r2SCAN+rVV10 run on Ga2Al2SbAs3 in Fmm2 finished: total magnetic moment per atom = 0.00 μB per atom
isotropic Eliashberg theory in PBEsol run on Ta3Re3Si2B in No. 189 finished: isotropic Eliashberg Tc = 2.9 K
HSE06 with spin-orbit coupling run on Cs2Po2O5 in No. 38 finished: proportion of conduction band edge spin polarization along one axis, HSE06 hybrid functional = 89 %, HSE06 spin splitting at the conduction band minimum = 163 meV, HSE06 band gap including spin-orbit coupling = 2.06 eV, HSE06 VB-edge uniaxial spin fraction = 61 %, VBM spin splitting (HSE06) = 176 meV, Rashba spin-orbit coupling parameter at the bottom of the conduction band in HSE06 = 1.33 eV Å
HSE06+D3 run on SnBr2 in No. 164 finished: total magnetic moment per atom = 0.00 μB per atom
r²SCAN run on Pb2Nd2O7 pyrochlore finished: E_form = -2.29 eV/atom
r²SCAN run on SrBi2Te4 in No. 166 finished: E_form = -0.74 eV/atom
an independent-particle absorption spectrum (r2SCAN+rVV10, shifted to HSE06's gap) run on NaCdP in No. 129 finished: maximum theoretical power conversion efficiency (PCE) of a solar absorber layer 100 nm thick = 17.8 %, double refraction for 589 nm light = 0.237, index of refraction n for 589 nm light = 3.50, computed absorption onset relative to the band gap = 0.06 eV
r²SCAN run on Na2ZnGeO4 in No. 7 finished: electron effective mass = 0.39 m₀